PCl3 adsorbed on hydroxylated monoclinic HfO2(-111), with 2.3 terminal OH and 2.3 bridging OH per nm², coverage 0.76 per nm², intact
functional: r²SCAN+rVV10
remark: at best metastable, as a reacted form is lower in r2SCAN+rVV10
minimum Cl-Hf distance between adsorbate Cl and surface Hf: 2.88 angstrom
maximum adsorption-induced P–Cl bond length change: 0.063 angstrom